DFT results

tetragonal In<sub>5</sub>AgTe<sub>4</sub>Se<sub>4</sub> (P-42m) / r2SCAN+rVV10 / volume 31.6 Å³ per atom
orthorhombic BaK<sub>4</sub>P<sub>2</sub>S<sub>8</sub> (Ibam) / r2SCAN+rVV10 shifted to the HSE06 gap / refractive index at 589 nm (along a) 2.07 / refractive index at 589 nm (along b) 2.10 / refractive index at 589 nm (along c) 2.05
Ca2La2Ru (P4/mmm) / r2SCAN / energy of formation -0.14 eV per atom
TiAl7 (Fm-3m) / r2SCAN / shear modulus 34.5 GPa / Young's modulus 93.1 GPa / Poisson ratio 0.35 / density 3.10 g/cm³ / hydrostatic bulk modulus 102 GPa / universal anisotropy index 0.07